Simulation summary

| compound | symmetry | system | functional | remark | result |
|---|---|---|---|---|---|
| TaPdTe5 | Cmcm | freestanding sheet, 1 layer | r²SCAN+D3(BJ) | - | vacuum work function 4.9 eV |
| SrYCuSeTe2 | Cmcm | - | r²SCAN+D3(BJ) | - | calculated widest gap in the density of states around EF 0.900 eV; calculated energy gap between occupied and unoccupied states 0.900 eV |
| Ga6Al2N3As5 | P1 | - | r²SCAN | - | unit cell dimension a 3.679 Å; lattice parameter b 6.402 Å; unit cell dimension c 12.17 Å |
| BaPt2P2 | I4/mmm | neutral P_i center, 25-atom cell | HSE06 | - | average DOS within approximately ±0.4 eV of the Fermi level 0.257 states/eV per atom |
| La8Al2Ge | C2/m | - | GGA-PBEsol | - | average DOS within approximately ±0.4 eV of the Fermi level 1.097 states/eV per atom; polycrystalline shear modulus in the Voigt-Reuss-Hill approximation 11.85 GPa; isotropic Young's modulus in the Voigt–Reuss–Hill (VRH) scheme 32.50 GPa; Poisson's ratio (Voigt–Reuss–Hill average) 0.371; longitudinal sound speed in the polycrystalline material 3.020 km/s; S-wave velocity of the polycrystalline material 1.367 km/s |
| HfZr6In | P-6m2 | Ta_Zr center (site 1 of 2), 16.7% Ta | r²SCAN | - | average DOS within approximately ±0.4 eV of the Fermi level 0.930 states/eV per atom |
| NaHCN2 | Pbcm | neutral O_i center, 40-atom cell | BLYP | - | calculated widest gap in the density of states around EF 3.218 eV; calculated energy gap between occupied and unoccupied states 3.218 eV |
| YbCuSb2 | P4/nmm | - | GGA-PBEsol | - | average DOS within approximately ±0.2 eV of the Fermi level 0.861 states/eV per atom |
| Cu3SbTe4(1 1 0) surface | Pmn21 | 11.1 Å film | LDA | - | vacuum work function 5.2 eV |
| Ni5GeAs2(0 0 1) surface | Immm | 11.2 Å film | HSE06 | - | vacuum work function 5.2 eV |
| Bi5As3Te6 | Pm | - | PET-OMat-S+D3(BJ) (machine-learned potential) | - | S-wave velocity of the polycrystalline material 1.528 km/s; Debye temperature from elastic wave velocities 162.8 K |
| BaPtGa | P213 | (001) surface, 10.2 Å film | AM05 | doubtful: it includes the strain energy of another functional's geometry | surface energy 0.9 J/m^2 |
| Rb3KSn2I12 | P1 | - | r²SCAN | - | calculated Eg 1.0 eV |
| Ti2WMoS8 | Pmm2 | neutral Mo_Ti center (site 1 of 2), 24-atom cell | HSEsol | - | average DOS within approximately ±0.4 eV of the Fermi level 0.351 states/eV per atom |
| Bi2Sb2As3P | Cm | - | MACE-MPA-0 (machine-learned potential) | - | K0 37 GPa |
| Na2SrPbCl6 | R3 | neutral V_Na center (site 1 of 2), 40-atom cell | r²SCAN+rVV10 | - | total spin magnetic moment of the cell 1 μ_B; highest spin moment of any atom 0.056 μ_B |